## Cu$_{2}$S$_{2}$SeSi (Imm2), Mg$_{\mathrm{Cu}}$, Δμ at the growth limit of lowest defect ΔH$_{f}$
r2SCAN with HSE06 band edges results
energy of formation for net charge +1 with the electron chemical potential at the VBM: 0.30 eV
energy of formation for net charge 0 with the electron chemical potential at the VBM: 1.52 eV
energy of formation for net charge -1 with the electron chemical potential at the VBM: 2.79 eV